Simulation summary

the gas-phase dissociative electron attachment e⁻ + CuH(acac) → Cu(acac)⁻ + H (acac: acetylacetonato) was studied in B2GP-PLYP-D3(BJ)//ωB97X-D3(BJ) (remark: not checked against measurements; the double hybrid and the other functionals disagree), where its thermochemical threshold E_th(0 K) equals 0.92 eV.
the gas-phase dissociative ionization e⁻ + WO(OMe)2 → W(OMe)2 + O⁺ + 2 e⁻ was studied in B2GP-PLYP-D3(BJ)//ωB97X-D3(BJ) (remark: not checked against measurements; a ground state's spin is unsure), where its thermochemical threshold E_th(0 K) equals 21.21 eV.
the gas-phase ion-pair formation e⁻ + Y(EtCp)3 → Y(EtCp)2⁺ (rearranged) + EtCp⁻ + e⁻ was studied in B2GP-PLYP-D3(BJ)//ωB97X-D3(BJ) (remark: not checked against measurements), where its thermochemical threshold E_th(0 K) equals 6.70 eV.
Within B2GP-PLYP-D3(BJ)//ωB97X-D3(BJ), the gas-phase dissociative ionization e⁻ + SiF2(OtBu) → SiF(OtBu) + F⁺ + 2 e⁻ (remark: not checked against measurements) is found to have a thermochemical threshold E_th(0 K) of 21.90 eV.